ωB97M-V//ωB97X-D3(BJ) predicts that gaseous InMe2(SiH3) (name: dimethyl(silyl)indium) has a change in the cation's energy on relaxing from the neutral's geometry of -0.91 eV and a change in the anion's energy on relaxing from the neutral's geometry of -0.48 eV.
ωB97M-V//ωB97X-D3(BJ) predicts that gaseous SnCl2(NH2)2 (name: diamidodichlorotin) has a change in the cation's energy on relaxing from the neutral's geometry of -1.02 eV and a change in the anion's energy on relaxing from the neutral's geometry of -1.50 eV.
ωB97M-V//ωB97X-D3(BJ) gives gaseous TaF3Cl2 (name: dichlorotrifluorotantalum) a change in the cation's energy on relaxing from the neutral's geometry of -1.72 eV and a change in the anion's energy on relaxing from the neutral's geometry of -0.78 eV.
ωB97M-V//ωB97X-D3(BJ) predicts that gaseous SiH3(CF3) (name: (trifluoromethyl)silane) (remark: the ion is at best metastable) has a change in the cation's energy on relaxing from the neutral's geometry of -1.36 eV.
ωB97M-V//ωB97X-D3(BJ) gives gaseous RhMeCl2 (name: dichloro(methyl)rhodium) (remark: a ground state's spin is unsure) a change in the cation's energy on relaxing from the neutral's geometry of -0.20 eV and a change in the anion's energy on relaxing from the neutral's geometry of -0.17 eV.
ωB97M-V//ωB97X-D3(BJ) gives gaseous MoCp(CO)(NO) (name: carbonyl(cyclopentadienyl)(nitrosyl)molybdenum) a change in the cation's energy on relaxing from the neutral's geometry of -0.28 eV and a change in the anion's energy on relaxing from the neutral's geometry of -0.33 eV.
ωB97M-V//ωB97X-D3(BJ) predicts that gaseous SeS (name: selenium monosulfide) has a change in the cation's energy on relaxing from the neutral's geometry of -0.10 eV and a change in the anion's energy on relaxing from the neutral's geometry of -0.16 eV.
ωB97M-V//ωB97X-D3(BJ) gives gaseous WO2(NMe2) (name: (dimethylamido)dioxotungsten) a change in the cation's energy on relaxing from the neutral's geometry of -0.54 eV and a change in the anion's energy on relaxing from the neutral's geometry of -0.14 eV.
ωB97M-V//ωB97X-D3(BJ) predicts that gaseous SiF(NMe2)2 (name: bis(dimethylamido)fluorosilicon) has a change in the cation's energy on relaxing from the neutral's geometry of -1.56 eV and a change in the anion's energy on relaxing from the neutral's geometry of -0.79 eV.
ωB97M-V//ωB97X-D3(BJ) gives gaseous TaCl2(OMe) (name: dichloro(methoxo)tantalum) (remark: spin-contaminated) a change in the cation's energy on relaxing from the neutral's geometry of -0.13 eV and a change in the anion's energy on relaxing from the neutral's geometry of -0.21 eV.
ωB97M-V//ωB97X-D3(BJ) predicts that gaseous ZnMe(NCO) (name: (isocyanato)(methyl)zinc) has a change in the cation's energy on relaxing from the neutral's geometry of -0.19 eV.
ωB97M-V//ωB97X-D3(BJ) gives gaseous LiF (name: lithium fluoride) a change in the cation's energy on relaxing from the neutral's geometry of -0.53 eV and a change in the anion's energy on relaxing from the neutral's geometry of -0.02 eV.
ωB97M-V//ωB97X-D3(BJ) gives gaseous Ru(CO) (name: carbonylruthenium) a change in the cation's energy on relaxing from the neutral's geometry of -0.27 eV.
ωB97M-V//ωB97X-D3(BJ) gives gaseous SnH3(OSiMe3) (name: trihydrido(trimethylsiloxo)tin) a change in the cation's energy on relaxing from the neutral's geometry of -0.82 eV.
ωB97M-V//ωB97X-D3(BJ) gives gaseous SnH2(OMe2) (name: (dimethyl ether)dihydridotin) a change in the cation's energy on relaxing from the neutral's geometry of -0.59 eV.
ωB97M-V//ωB97X-D3(BJ) gives gaseous SiF3(NEt2) (name: (diethylamino)trifluorosilane) a change in the cation's energy on relaxing from the neutral's geometry of -0.53 eV.